When Ag in hcp Ru at the symmetric tilt grain boundary with boundary plane (10-12) and rotation axis [1-210] (most energetically favourable site, 1 impurity atom per 0.69 nm²) is calculated with DFT-r2SCAN, the nearest Ru neighbour distance from the Ag solute is 2.61 angstrom, the Bader charge on the Ag solute atom is -0.07 e and the V_Voronoi of the Ag solute is 15.6 Å³.

We ran ωB97M-V/C-PCM//B3LYP-D4 on the wet-etch step in which aqueous HF2⁻ breaks the Si-O bond of the SiGe oxide model Si(OH)3-OGe(OH)3 (3 additional explicit water molecules, 1 M etchant, associative mechanism) (remark: this method missed its lab check; the change with temperature is unreliable) and found that its per-bond log10 TST rate (rate in s⁻¹) for 1 M etchant at T = 80 °C is 4.6.

We ran HISS on missing O atom near the interface of amorphous ZrO2 with amorphous Al2O3 (d = 0.1 Å from interface 1 into a-Al2O3, first shell 1 Al / 2 Zr) (remark: one site in one model; the glass itself may hold the carrier; the defect moves or rebonds away from this site; the same calculation in HSE06 missed its lab check) and found that its thermodynamic charge-state transition energy (+1/-1) measured from the valence band top of amorphous ZrO2 is 5.60 eV.

We ran transition-state theory on rev-vdW-DF2//r²SCAN+rVV10 on H2 adsorbed on a full inhibitor layer of pivalic acid (bound by tBuCOOH + OH* → C5H9O2* + H2O; 3.6 per nm²) on a-Al2O3 with an OH site density of 7.2 sites/nm² (supercell area of 1.11 nm²) (remark: r2SCAN+rVV10 missed its lab check on layers' densities and losses; one patch of a glass that a learned potential made; the slab has a lower form) and found that its log10 of the first-order rate constant for molecular desorption in s⁻¹ at 150 °C is 12.4, its log10 of the first-order rate constant for molecular desorption in s⁻¹ at 250 °C is 12.3, its log10 of the first-order rate constant for molecular desorption in s⁻¹ at 350 °C is 12.3 and its log10 of the first-order rate constant for molecular desorption in s⁻¹ at 450 °C is 12.2.

We ran B2GP-PLYP-D3(BJ)//ωB97X-D3(BJ) on the gas-phase dissociation ReOF → ReF + O (remark: not checked against measurements; a ground state's spin is unsure) and found that its ΔE_diss(0 K) is 6.82 eV.

We ran DFT-r2SCAN on Al on Ru's site in Ru2Al3 (I4/mmm) and found that its relaxation volume in a 245-site supercell is 4.1 Å³, its shortest defect–Al distance is 2.68 angstrom and its Al defect-atom offset from the site center, Δr is 0.14 angstrom.

When the first transition state in the aqueous oxidation of the Si-H bond of SiH(SiH3)2-H (a cluster model of silicon) by HO2⁻ (1 further explicit water, etchant at 1 mol/L, multistep oxidation; at this point: Si-O forms) is calculated with B3LYP-D4/C-PCM, the Si–H distance to the leaving group is 1.529 angstrom, the magnitude of the imaginary wavenumber is 79 cm⁻¹, the Si-O distance (forming bond) is 2.282 angstrom and the angle between the incoming and leaving groups at the reaction center is 178 deg.

We ran DFT-r2SCAN on H at an interstitial site in amorphous In-Sn-Zn oxide (In:Sn:Zn = 3:1:2 at. ratio) (hydroxyl O bridging Sn at 2.10 Å, In at 2.18 Å and Zn at 2.28 Å, 1.62 Å between H and the next-closest O, defect in the +1 state) (remark: a learned potential made the glass; this method's wavenumbers just missed their lab check) and found that its harmonic wavenumber of the O–H stretching mode is 3089 cm⁻¹, its length of the O–H bond is 0.993 angstrom and its Bader net charge on hydrogen is 0.60 e.

We ran PBE0-D3(BJ)//ωB97X-D3(BJ) on the gas-phase bond fission of SiHFClI yielding SiHFCl + I (remark: not checked against measurements) and found that its ΔE_diss(0 K) is 3.22 eV.

When the (110) surface of AlMo3 (Pm-3n) (outer planes as cut: Al2/Mo2/Mo2/Mo2 at depths of 0.0/0.9/1.8/2.6 Å) is calculated with r²SCAN+rVV10//rev-vdW-DF2 (remark: not checked against measurements), the work function φ is 4.32 eV.

When SiH2(NHtBu)2 adsorbed on fluorinated β-Ga2O3(010), with 2.9 terminal F and 8.7 bridging F per nm² (coverage 0.49 per nm², intact) is calculated with r²SCAN+rVV10 (remark: the surface is metastable, as it has a lower form; at best metastable, as a reacted form is lower in r2SCAN+rVV10; a bond of the surface opens), the d_min(N_ads-Ga_surf) is 2.00 angstrom, the shortest N-H···F hydrogen bond length, from adsorbate H to acceptor F is 1.66 angstrom, the largest Si-N bond length change, adsorbed minus free molecule is 0.135 angstrom, the largest C-N bond length change, adsorbed minus free molecule is 0.080 angstrom and the largest N-H bond length change, adsorbed minus free molecule is 0.033 angstrom.

When the Li-vacancy pair (Li_Ga–V_N) in gallium nitride (overall spin moment 0 μB when the defect charge is +1, 1 μB when it is 0) is calculated with DD-r²SCAN (remark: one charge is never the lowest (negative U)), the ΔQ (+1/0) is 4.02 amu^½ Å and the ΔR_max between charge states +1 and 0 is 0.27 angstrom.

When PtSbS (P2_13) (r2SCAN-relaxed structure) is calculated with LAK + Boltzmann transport with a constant relaxation time (remark: the same calculation in r2SCAN missed its lab check on Hall coefficients for a constant mean free path; the mean Hall coefficient's sign depends on the scattering that is assumed), the low-field ordinary Hall constant at 295 K (positive if hole-like) is -11.3 ×10⁻¹⁰ m³/C.

When the reaction AlH2I* → AlH2* + I* on Al-terminated θ-CuAl2(001) is calculated with harmonic transition-state theory on rev-vdW-DF2 (remark: this method missed its lab check on barriers), the log10(k_1/s⁻¹), forward step, T = 200 °C is 11.4, the log10(k_1/s⁻¹), forward step, T = 300 °C is 11.6, the log10(k_1/s⁻¹), forward step, T = 400 °C is 11.8, the log10(k_rev/s⁻¹) at 300 °C, per site at unit coverages is 10.9 and the base-10 logarithm of the reactive sticking coefficient at 300 °C is 0.0.

We ran ωB97M-V/SMD//B3LYP-D4 on oxidative attack of HO2⁻ on the Ge–H bond of the germanium model cluster GeH(GeH3)F-H in water (stepwise oxidative pathway, 1 M etchant, 3 added explicit waters) (remark: this method missed its lab check) and found that its electronic energy of the reactant complex relative to the isolated reactants is -25.0 kJ mol⁻¹, its relative electronic energy of TS1 (Ge–O formation and 2 H transfers, separated reactants taken as zero) is -18.7 kJ mol⁻¹, its electronic energy of INT (adduct) relative to infinitely separated reactants is -75.6 kJ mol⁻¹ and its ΔE_el(separated reactants → product complex) is -455.2 kJ mol⁻¹.

When an In atom (bonded to 6 O at 2.07 to 2.33 Å) in a-InGaZnO (In:Ga:Zn = 1:1:2) (melt-quench model no. 4, without defects) is calculated with DFT-r2SCAN (remark: such values missed their lab check, which had only other elements; a learned potential made the glass), the indium-115 quadrupolar coupling C_Q is 197 MHz and the EFG asymmetry parameter η is 0.82.

When interstitial Ru diffusion in AlTa2C (P6_3/mmc) is calculated with optB86b-vdW on r²SCAN geometries (remark: not checked against measurements), the migration barrier within the (001) plane is 0.43 eV, the upper limit on the migration energy for diffusion in all three dimensions is 8.64 eV and the dissolution energy of Ru at the rate-limiting saddle point (reference: bulk ruthenium) is 1.83 eV.

When the reaction Mo(MeCp)(CO)2(NO) → Mo(MeCp)(CO)(NO)* + CO (Mo(MeCp)(CO)2(NO) = dicarbonyl(methylcyclopentadienyl)(nitrosyl)molybdenum) on a-SiO2 with an OH site density of 4.1 sites/nm² (1.45 nm² supercell, gas pressure 10 Pa) is calculated with transition-state theory on HSE06-D3(BJ)//r²SCAN+rVV10 (remark: r2SCAN+rVV10 missed its lab check on sticking probabilities; a lower path may exist; one patch of a glass that a learned potential made; the slab has a lower form; with estimated vibrations), the common logarithm of the net per-site reaction rate in s⁻¹ at 150 °C, competition from other reactions ignored is -11.9, the common logarithm of the net per-site reaction rate in s⁻¹ at 250 °C, competition from other reactions ignored is -9.9, the common logarithm of the net per-site reaction rate in s⁻¹ at 350 °C, competition from other reactions ignored is -8.6 and the common logarithm of the net per-site reaction rate in s⁻¹ at 450 °C, competition from other reactions ignored is -7.7.

We ran RPBE + transition-state theory with r²SCAN vibrations on the lanthanum adatom on the lanthanum-terminated (331) face of C15-phase Al2La (lowest-energy termination, no surface reconstruction) (remark: the same calculation in r2SCAN missed its lab check on pure metals' adatoms; its lowest form is La on Al's site plus Al adatom; a lower path may exist; uses lower magnetic states in which it wasn't relaxed; this ideal face wouldn't be stable in equilibrium) and found that its log10 of the single-defect diffusivity transverse to [-110] in cm² s⁻¹ at 300 °C is -15.3.

We ran optB88-vdW//rev-vdW-DF2 on SiIOH adsorbed on Si-terminated tetragonal WSi2(112) (remark: the same calculation in rev-vdW-DF2 missed its lab check) and found that its E_f (vs. H2O(g), SiH4(g), HI(g), H2(g)) is -2.41 eV.

We ran scalar-relativistic r²SCAN on the krypton–tin neutral-atom pair in isolation (collision: head-on, energy: CM frame, electronic state: lowest found) (remark: not checked against measurements) and found that its minimum approach distance at an energy of 1000 eV is 0.681 angstrom and its minimum approach distance at an energy of 3000 eV is 0.4784 angstrom.

We ran CCSD(T)//ωB97X-D3(BJ) on gaseous GeH3(SiH3) (name: (silyl)germane) (remark: not checked against measurements) and found that its adiabatic ionisation potential (AIP) is 9.46 eV.

When gaseous AlCl2 (name: aluminium dichloride) is calculated with ωB97M-V//ωB97X-D3(BJ) (remark: not checked against measurements), the ionisation energy (vertical) is 8.71 eV, the electron affinity at the fixed neutral geometry is 1.89 eV, the adiabatic electron affinity is 2.43 eV and the negative-ion vertical detachment energy is 2.90 eV.

When thermal ALD of RuSi on Ru/Si-terminated CsCl-type RuSi(110) from Ru(EtCp)2, then SiHCl3, then H2 (doses: 10 Pa for 2 s then 100 Pa for 10 s then 100 Pa for 10 s, with 5 s purges) is calculated with a mean-field microkinetic model on r²SCAN+rVV10//rev-vdW-DF2 (worse than guessing on published processes) (remark: this model missed its lab check; growth from the precursor alone may be false; the model has no sink for the precursor's carbon, so any that stays limits growth; some by-products' volatility is assumed; no growth of RuSi; that may be false, as this functional puts deposition too far uphill), the net Ru deposition per ALD cycle at 100 °C is 0.00 atoms/nm² and the net Si deposition per ALD cycle at 100 °C is 0.00 atoms/nm².